1. RuOsTe4 in P21/c: HSE06 computed E_gap 0.59 eV
2. Cs-La-Bi compound Cs3LaBi2 in #72: HSE06 computed E_gap 0.98 eV
3. Bi6Cd3Te2Cl8 in #12: HSE06 computed E_gap 1.27 eV
4. Mg3CoO4 (magnesium cobalt oxide) in #221: PBE+U computed E_gap 2.97 eV
5. CaI2O8 in #2: r2SCAN computed E_gap 1.91 eV
6. NaTlPbO2 (sodium thallium lead oxide) in #12: HSE06 computed E_gap 1.50 eV
7. NiAlO3 (nickel aluminum oxide) in #146: r2SCAN+rVV10 computed E_gap 0.59 eV
8. ordered PtGe0.5Si0.5Te in #8: r2SCAN+rVV10 computed E_gap 0.00 eV
9. AgZn2InS4 in Pc: HSE06 computed E_gap 2.25 eV; vs observed: Ag0.5In0.5ZnS2 (alloy): optical gap = 1.95 eV (solid solution of ZnS and AgInS2)
10. LiBi2SbO6 in #146: r2SCANh computed E_gap 4.35 eV
11. LiCu2P (lithium copper phosphide) in #63: r2SCAN computed E_gap 0.00 eV
12. K3W2Cl9 (potassium nonachloroditungstate(III)) in #176: HSEsol computed E_gap 2.23 eV